[MS2] SnVS3Se in P3m1, #156, -3.6% uniaxial strain along [1-100]: net moment = 0.18 μB/atom
[rSCAN] Al3InO6 in Pm, #6 (remark: doubtful: it includes the strain energy of another functional's geometry): energy of formation = -2.73 eV/atom
[DFT-PBEsol] Ni6FeMn in P4/mmm, #123: lattice constant a = 3.500 Å, lattice constant c = 7.007 Å, density = 8.955 g/cm³, mean distance to the nearest neighbour = 2.461 Å
[PBE+D4] GaTlSSe in P3m1, #156: energy of formation = -0.37 eV/atom